Calculated properties

| formula | symmetry | theory | result |
|---|---|---|---|
| ordered RaTe0.5Se0.5 | R-3m, No. 166 | r2SCAN+rVV10 | nearest neighbours (Ra–Se) 3.44 Å; nearest neighbours (Ra–Te) 3.57 Å |
| Li1 Na1 Po1 | Pnma, No. 62 | r2SCAN+rVV10 | electron mass (along a) 0.15 m_e; electron mass (along b) 0.16 m_e; electron mass (along c) 0.16 m_e |